First-principles data

Crystal  Space group  System  Theory  Seebeck coefficient at room temperature and an electron concentration of 10²⁰ cm⁻³ with a scattering rate proportional to the density of states [uV/K]  Thermoelectric power for 10²⁰ holes/cm³ at room temperature in the DOS scattering model [uV/K]
Hf1 O1 S1  R-3m  temperature: 300, doping: 20  scattering in proportion to the density of states in r2SCAN with spin-orbit coupling  -244  213
As2 Hg2 Li1 Na1  P-3m1  temperature: 300, doping: 20  scattering in proportion to the density of states in r2SCAN with spin-orbit coupling  -60  -37